SSeW in P-6m2, no. 187, P-6m2 chemical order, 5% hetero-pairs by GGA-PBEsol (remark: doubtful: it includes the strain energy of another functional's geometry) -> total energy minus that of the P-6m2 configuration in which 30% of pairs are unlike -1.154 meV/atom
NbSSe in P-3m1, no. 164, P-3m1 chemical order, 10% hetero-pairs by PET-OMat-S (machine-learned potential) (remark: doubtful: it includes the strain energy of another functional's geometry) -> total energy minus that of the P-6m2 configuration in which 30% of pairs are unlike -5.331 meV/atom